{"compound": "bare (100) face of TiN", "system": "reaction [C11H19O2]* + Ru(tmm)(CO)3 → [C11H19O2]Ru(tmm)(CO)2* + CO (Ru(tmm)(CO)3 = tricarbonyl(trimethylenemethane)ruthenium) at a full inhibitor layer of 2,2,6,6-tetramethyl-3,5-heptanedione (enol) (bound by Hthd → C11H19O2* + ½ H2; 1.7 per nm²), 1.78 nm² surface unit cell, gas-phase pressure of 10 Pa", "method": "transition-state theory on r2SCAN+rVV10", "remark": "not checked against measurements; from a constrained structure, not a true saddle; with estimated vibrations", "log₁₀ of the Arrhenius prefactor for the surface reaction starting from the adsorbed state, in s⁻¹, at 250 °C": 11.3, "lg(k/s⁻¹) for the reaction starting from the adsorbed state, 250 °C": -29.7}
{"compound": "clean Cu(111)", "system": "reaction SiMe2Cl2 → SiMe2Cl* + Cl* (SiMe2Cl2 = dichlorodimethylsilane), 0.88 nm² surface unit cell, gas-phase pressure of 10 Pa", "method": "transition-state theory on r2SCAN+rVV10", "remark": "this method missed its lab check on sticking probabilities", "log₁₀ of the Arrhenius prefactor for the surface reaction starting from the adsorbed state, in s⁻¹, at 250 °C": 12.2, "lg(k/s⁻¹) for the reaction starting from the adsorbed state, 250 °C": 3.8}
{"compound": "clean W(110)", "system": "reaction [C4H7O]* + Mo(cht)(CO)3 → [C4H7O]Mo(cht)(CO)2* + CO (Mo(cht)(CO)3 = tricarbonyl(cycloheptatriene)molybdenum) at a full inhibitor layer of butanal (bound by butanal → C4H7O* + ½ H2; 4.0 per nm²), 1.48 nm² surface unit cell, gas-phase pressure of 10 Pa", "method": "transition-state theory on r2SCAN+rVV10", "remark": "not checked against measurements; a spectator ligand has slipped on or left its metal; an unconfirmed saddle; the top may be a constrained point on the way into the layer; with estimated vibrations", "log₁₀ of the Arrhenius prefactor for the surface reaction starting from the adsorbed state, in s⁻¹, at 250 °C": 9.4, "lg(k/s⁻¹) for the reaction starting from the adsorbed state, 250 °C": -8.9}
{"compound": "bare Ru(0001)", "system": "reaction Ru(tmm)(CO)3 → C7H5O3Ru* + H* (by C-H scission; Ru(tmm)(CO)3 = tricarbonyl(trimethylenemethane)ruthenium) at a full inhibitor layer of phenylphosphonic acid (bound by PhPO3H2 → PC6H6O3* + ½ H2; 1.9 per nm²), 1.57 nm² cell, gas at 10 Pa", "method": "transition-state theory on r2SCAN+rVV10", "remark": "not checked against measurements; from a constrained structure, not a true saddle; the inhibitors move aside, over an unknown barrier; the top is only an upper limit; the top may be a constrained point on the way into the layer; with estimated vibrations", "log₁₀ of the Arrhenius prefactor for the surface reaction starting from the adsorbed state, in s⁻¹, at 250 °C": 12.5}